DFT results

DFT-r2SCAN gives C2 Hf1 Ta2(001) surface (#71) a surface energy of 2.96 J/m².
DFT-r2SCAN gives Br8 C12 K1 Sc8 Ta8 (#164) a density of 6.94 g/cm³, an energy above competing phases of 38 meV/atom, a cohesive energy of 6.52 eV/atom and a states at Fermi level of 0.13 per eV per atom.
r²SCAN+rVV10 predicts that As3 Ba1 Be3 Na1 (#129) has a density of 4.59 g/cm³, an energy above competing phases of 7 meV/atom and a cohesive energy of 3.71 eV/atom.
r²SCAN+rVV10 gives B2 Ir3 La1(10-11) surface (#191) a work function of 3.61 eV.